Simulation summary

According to DFT-LDA, Al4PAs2Sb [No. 25] (+1% biaxial strain parallel to (001)) has an electron band mass of 0.26 m0.
At the DFT-LDA level, ScSbO4 [No. 65] (under +5.4% shear between [001] and [010]) shows an electron band mass of 0.32 m0.
According to DFT (PBE), HfGeO4 [No. 113] has an electron band mass of 0.40 m0.
According to DFT-LDA, Pb3ZnS2Se2 [I4/mmm] (remark: doubtful: the gap is so narrow that the bands may be inverted) has an electron band mass of 0.23 m0.
At the DFT (PBEsol) level, ThNa2F6 [No. 189] (remark: doubtful) shows an electron band mass of 7.37 m0.
According to DFT (PBEsol), GaIn2P3 [No. 156] has an electron band mass of 0.07 m0.
At the PBE+D4 level, Al2LuLaO6 [No. 121] (+2% biaxial strain parallel to (001)) shows an electron band mass of 0.69 m0.
At the r2SCAN meta-GGA level, Zr2LaNaO6 [No. 123] (remark: doubtful) shows an electron band mass of 0.63 m0.
According to WC, cubic perovskite NbKO3 (constrained to the RbNbO3 lattice) has an electron band mass of 0.38 m0.
According to DFT (PBEsol), AlIn3P2As2 [No. 8] (-1% biaxial strain parallel to (001)) has an electron band mass of 0.05 m0.
At the DFT (PBE) level, AlIn2ScO6 [No. 146] (+2% uniaxial deformation along [0001]) shows an electron band mass of 0.31 m0.
At the r2SCAN meta-GGA level, 4H-GeC [P63mc] (+2% biaxial strain in the (0001) plane, other dimensions held) shows an electron band mass of 0.38 m0.
According to PBEsol+U, MnMgSeTe [No. 25] (remark: not the ground state) has an electron band mass of 0.15 m0.
According to DFT (PBEsol), RbCuTiN2 [P-4m2] (-1.5% uniaxial strain along [100]) has an electron band mass of 0.42 m0.
At the GLLB-SC level, elpasolite AlNaK2F6 (-0.75% biaxial strain parallel to (111)) shows an electron band mass of 0.61 m0.
According to PBE+D3(BJ), ordered AlSe0.5S0.5 [No. 160] (at 4.5 gigapascals) has an electron band mass of 0.39 m0.
At the r2SCAN meta-GGA level, AlGaInP3 [No. 8] (-0.8% biaxial strain parallel to (100)) shows an electron band mass of 0.35 m0.
According to DFT (PBE), rock salt RbH [No. 225] has an electron band mass of 0.48 m0.
According to rVV10, W2SeTe3 [P-3m1] has an electron band mass of 0.54 m0.
At the r2SCAN meta-GGA level, Cd4SeTe3 [P3m1] (-2% biaxial strain in the (0001) plane) shows an electron band mass of 0.10 m0.
At the DFT (PBE) level, WBaO4 [No. 88] (at 6 gigapascals) shows an electron band mass of 1.68 m0.
At the GFN1-xTB (tight binding) level, WMoS2Se2 [Pm] shows an electron band mass of 0.97 m0.
According to PW91, LiBO2 [P21/c] (at 6 GPa) (remark: doubtful) has an electron band mass of 1.68 m0.
At the DFT-LDA level, GeO2 [Cc] (-1.5% biaxial strain in the (001) plane) shows an electron band mass of 0.50 m0.
According to vdW-DF2, SnWO5 [Pmn21] (-1% biaxial strain in the (001) plane) has an electron band mass of 0.63 m0.
According to GLLB-SC, Na2GeO3 [No. 36] (+1.5% biaxial strain parallel to (001)) has an electron band mass of 0.55 m0.
At the DFT (PBEsol) level, ordered Sc0.25Al0.75N [No. 221] shows an electron band mass of 0.38 m0.
At the DFT (PBEsol) level, NbTaLi2O6 [No. 5] (+2.4% uniaxial deformation along [010]) shows an electron band mass of 2.10 m0.
According to DFT (PBE), NbNO [No. 109] (at 8 gigapascals) has an electron band mass of 0.35 m0.
At the DFT (PBE) level, Zr2SrBaO6 [No. 123] (+1.6% [100] uniaxial strain, lateral dimensions fixed) (remark: doubtful: the result may have an error that comes from the set-up or the analysis) shows an electron band mass of 0.48 m0.
At the PBE+D3 level, B1 SrS (at 1.5 gigapascals) shows an electron band mass of 0.44 m0.
At the DFT-LDA level, BiKO2 [No. 166] shows an electron band mass of 0.34 m0.